{"compound": "ordered GaP0.25Sb0.75", "space_group": "Amm2", "method": "PET-OMat-S (machine-learned potential)", "formation energy [eV per atom]": -0.16}
{"compound": "ordered Cd0.25Zn0.75S0.25Se0.75", "space_group": "R3m", "method": "PET-OMAD-S (machine-learned potential)", "formation energy [eV per atom]": -0.66}
{"compound": "ScAlO3", "space_group": "R3", "system": "R3 order with 50% unlike pairs", "method": "DFT (PBE)", "formation energy [eV per atom]": -3.21}
{"compound": "Mg2O6VY", "space_group": "Cc", "method": "DFT (PBE)", "formation energy [eV per atom]": -2.71}
{"compound": "ScIn2AlO6", "space_group": "P-6m2", "method": "MACE-MPA-0+D3(BJ) (machine-learned potential)", "formation energy [eV per atom]": -2.60}
{"compound": "CPTa2", "space_group": "P6_3/mmc", "method": "DFT-LDA", "formation energy [eV per atom]": -0.87}
{"compound": "C15 Cu2Mg", "experimental value": "formation enthalpy = -35.1 kJ/mol (cubic, 298 K)", "method": "DFT (PBE)", "formation energy [eV per atom]": -0.15}
{"compound": "Co4NbW", "space_group": "F-43m", "method": "MACE-MPA-0 (machine-learned potential)", "formation energy [eV per atom]": -0.06}